{"compound": "AuGaSTe", "space_group": "Fmmm", "system": "at 1 GPa", "method": "r²SCAN", "a [Å]": 6.971, "cell length b [Å]": 11.64, "lattice constant c [Å]": 8.709, "crystal density [g/cm3]": 8.014, "nearest-neighbor distance averaged over all atoms [Å]": 2.730, "average distance from the Au site to its 4 nearest neighbors [Å]": 2.693}
{"compound": "CdVBi2", "space_group": "R-3m", "method": "GGA-PBEsol", "calculated band gap [eV]": 0.00}
{"compound": "ScInN2", "space_group": "R-3m", "method": "GGA-PBEsol", "a [Å]": 3.252, "lattice constant c [Å]": 15.57, "crystal density [g/cm3]": 6.561, "nearest-neighbor distance averaged over all atoms [Å]": 2.264, "shortest bond length from Sc to its first coordination sphere [Å]": 2.245, "longest Sc bond length in the first coordination shell [Å]": 2.245}
{"compound": "ordered Hf0.6Zr0.4N", "space_group": "R-3m", "system": "-1% axial strain in the [1-100] direction", "method": "r²SCAN", "lattice constant c [Å]": 39.62, "crystal density [g/cm3]": 11.20, "nearest-neighbor distance averaged over all atoms [Å]": 2.238, "shortest bond length from Zr to its first coordination sphere [Å]": 2.306, "longest Zr bond length in the first coordination shell [Å]": 2.324, "avg. transverse strain εT [%]": 0.291}
{"compound": "molybdenum(IV) selenide (MoSe2)", "system": "ultrathin sheet, +1% uniaxial strain along the shortest lattice vector", "method": "SCAN", "lowest zone-center optical phonon frequency (negative if imaginary) [1/cm]": 171.4}
{"compound": "Nb2RuAg", "space_group": "P4/mmm", "method": "rev-vdW-DF2", "electronic density of states near the Fermi level (within about 0.2 eV) [states/eV per atom]": 0.946, "average band velocity magnitude at EF [10⁵ m/s]": 3.896}
{"compound": "ordered Sn0.5Ge0.5", "space_group": "P6_3mc", "system": "+0.8% axial strain in the [11-20] direction", "method": "DFT-LDA", "average volume per atom [Å^3/atom]": 27.4}
{"compound": "stannic sulfide (SnS2)", "system": "ultrathin sheet", "method": "GGA-PBEsol", "lowest zone-center optical phonon frequency (negative if imaginary) [1/cm]": 197.8}
{"compound": "Fe4CoPd", "space_group": "Pm", "method": "GGA-PBEsol", "crystal density [g/cm3]": 9.101, "nearest-neighbor distance averaged over all atoms [Å]": 2.418, "a [Å]": 2.524, "cell length b [Å]": 3.860, "lattice constant c [Å]": 7.328, "conventional unit cell angle β [°]": 96.54}
{"compound": "HfVSi4", "space_group": "Amm2", "method": "GGA-PBE", "crystal density [g/cm3]": 6.399, "nearest-neighbor distance averaged over all atoms [Å]": 2.520, "a [Å]": 3.605, "cell length b [Å]": 3.565, "lattice constant c [Å]": 13.80, "average distance from the V site to its 10 nearest neighbors [Å]": 2.619}
{"compound": "GaIn5N6", "space_group": "P3m1", "system": "under biaxial strain of -1.5% in the (11-20) plane", "method": "GGA-PBE", "strain component in the direction normal to (11-20) [%]": 1.343}
{"compound": "ordered ScIn0.5Ga0.5O3", "space_group": "R3", "method": "DFT-LDA", "harmonic mean of the directional hole effective masses [m_0]": 1.911}